| formula | space group | system | method | remark | result |
|---|---|---|---|---|---|
| ErPdSb | #216 | - | PBEsol+SOC | - | highest spin magnetic moment among all atomic sites 2.462 Bohr magnetons; maximum absolute local orbital moment 3.351 Bohr magnetons |
| CoCu2SiSe4 | I-42m | - | DFT (r2SCAN) | not the ground state | highest spin magnetic moment among all atomic sites 2.366 Bohr magnetons |
| Pr2Sn2O5S2 | #139 | - | DFT (r2SCAN) | - | highest spin magnetic moment among all atomic sites 1.851 Bohr magnetons |
| Li2ReBr2Cl4 | #2 | - | hybrid DFT (HSE06) | not the ground state | highest spin magnetic moment among all atomic sites 2.148 Bohr magnetons |
| LiFe2IO6 | #146 | - | WC | - | highest spin magnetic moment among all atomic sites 3.647 Bohr magnetons |
| Mn5Hg2S6Se | #44 | - | DFT (r2SCAN) | not the ground state | highest spin magnetic moment among all atomic sites 4.487 Bohr magnetons |
| Lu4NbV3Si4 | I-42m | - | DFT (PBEsol) | doubtful | highest spin magnetic moment among all atomic sites 0.126 Bohr magnetons |
| Sc3VO4Cl4 | Fmm2 | - | HSE06+D3(BJ) | - | highest spin magnetic moment among all atomic sites 1.655 Bohr magnetons |
| BaCoAsO6 | #149 | constrained to the BaRhAsO6 lattice | PBEsol+SOC | - | highest spin magnetic moment among all atomic sites 1.236 Bohr magnetons; maximum absolute local orbital moment 0.042 Bohr magnetons |
| LiFeF4 | #82 | - | PBEsol+SOC | - | highest spin magnetic moment among all atomic sites 4.046 Bohr magnetons; maximum absolute local orbital moment 0.014 Bohr magnetons |
| Rb2TaMnF6 | Fm-3m | - | SCAN | - | highest spin magnetic moment among all atomic sites 4.514 Bohr magnetons |
| SrMoF6 | #87 | -1% [110] uniaxial strain | hybrid DFT (HSE06) | - | highest spin magnetic moment among all atomic sites 1.735 Bohr magnetons |